Simulation summary

freestanding (-101)-oriented monoclinic ZrO2 (P21/c) thin film with a thickness of 8 cation layers, O → 2 F substitution, 2 per 35 Å² on each side | r²SCAN+rVV10 (remark: not checked against measurements; the k-mesh can miss a band edge) | mean IE of the two faces: 8.63 eV | electron affinity averaged over both surfaces: 4.32 eV | computed band gap Eg (counting any surface states): 4.31 eV
slab model of the antipolar orthorhombic Pbca HfO2 (001) surface (free-standing, 6 cation layers), hkl for a 10.0 × 5.2 × 5.0 Å cell, ε_biax = +3%, bare | r²SCAN+rVV10 (remark: the same calculation in HSE06 missed its lab check; the k-mesh can miss a band edge) | ionization energy (IE) from the bulk VBM to the mean vacuum level of the two faces: 8.35 eV
free-standing Hf0.5Zr0.5O2 slab (parent phase: polar orthorhombic Pca21, orientation: (011), cation layers: 12), polar along c, Hf and Zr ordered in alternate layers, positive face carrying 1 extra OH⁻ and negative face 1 extra H⁺ per 37 Å² | r²SCAN+rVV10 (remark: the same calculation in HSE06 missed its lab check; sensitive to the arrangement of H; the k-mesh can miss a band edge) | bulk-referenced ionization potential of the positively polarized surface: 7.46 eV | IE from the bulk valence band edge (P⁻ face): 6.07 eV
freestanding (-111)-oriented monoclinic HfO2 (P21/c) thin film with a thickness of 6 cation layers, bare, defects per 44 Å²: 2 Al on Hf and 1 V_O, dopant position: cation layer 1 (surface) | r²SCAN+rVV10 (remark: not checked against measurements; the k-mesh can miss a band edge) | ionisation energy at the face closer to the dopants: 7.00 eV | ionisation potential of the surface furthest from the dopants: 6.83 eV | electron affinity Eea of the film face nearer the dopant atoms: 2.84 eV | electron affinity (E_vac − EC), far face: 2.66 eV | computed band gap Eg (counting any surface states): 4.16 eV
a free-standing (001) film of 10 cation layers cut from rutile (P42/mnm) TiO2, 2×2 cell, with 4 NH3 taken up on each face per 84 Å² cell | one-shot HSE06 on r²SCAN+rVV10 orbitals and geometries (remark: not checked against measurements; sensitive to the arrangement of H; the k-mesh can miss a band edge) | mean IE of the two faces: 4.91 eV